Zr$_2$AuAg (P4mm) was studied in GGA-PBEsol, where its DOS within ~0.4 eV of E$_F$ equals 0.536 states/eV per atom. Within HSE, the Bi$_\text{Si}$ defect in A15 Nb$_3$Si (Pm$\bar{3}$n) (12.5% Bi-doped) is found to have a DOS within ~0.4 eV of E$_F$ of 0.825 states/eV per atom.